Task: estimate the r²SCAN result for BaGdO in P4/nmm.
Answer: calculated band gap 0.00 eV

Q: What does r2SCAN+rVV10 give for triclinic NiCO3·5H2O in #2?
A: The formation energy from the elements is -1.14 eV per atom.

Task: estimate the r²SCAN result for monoclinic SrCuZnF7 in #14.
Answer: atomic volume 12.6 Å³ per atom

Q: What does r²SCAN give for hexagonal MgTaN2 in #194?
A: The magnetic moment is 0.00 μ_B/atom.